| Formula | Space group | System | Method | Calculated E<sub>gap</sub> [eV] |
|---|---|---|---|---|
| B<sub>2</sub>Al<sub>5</sub>P<sub>7</sub> | R3m, #160 | 2 GPa | HSE06 | 1.74 |